* otherwise H-covered Si(110), reaction H2O(g) → OH* + H* (dissociative adsorption) at two bonded surface atoms (bare Si and bare Si), 1.25 nm² cell: HSE06-D3(BJ)//r2SCAN+rVV10 with a CCSD(T) cluster correction (remark: not checked against measurements) binding energy before reaction (negative if bound) -0.85 eV, E(product) − E(separated reactants) -2.82 eV
* amorphous SiO2 with 1.4 free OH per nm², ligand transfer O* + TiF4 → O-TiF3* + F*, which hands F to a top Si atom (originally bonded to 4 O), 1.45 nm² cell: r2SCAN+rVV10 (remark: not checked against measurements; one patch of a glass that a learned potential made; the site is in a strained three-membered ring; the surface is metastable, as it has a lower form) initial-state adsorption energy E_ads (negative values indicate binding) -0.98 eV, energy of the product relative to the separated reactants -2.06 eV
* Si(001)-(2×1):H, reaction Si3H8(g) + H* → SiH3* + Si2H6(g) (exchange with a surface group; the molecule's Si atom gives one of its own H atoms to the leaving group, and takes the surface's) at a surface Ge atom next to Si, cell cross-section 2.36 nm² parallel to the surface: ωB97M-V//r2SCAN+rVV10 with a CCSD(T) cluster correction (remark: not checked against measurements) binding energy before reaction (negative if bound) -0.58 eV, reaction energy with both reactants and products at infinite separation -0.42 eV, reaction energy ΔE, separated reactants → adsorbed products (before desorption) -0.87 eV, desorption energy of the gaseous product 0.45 eV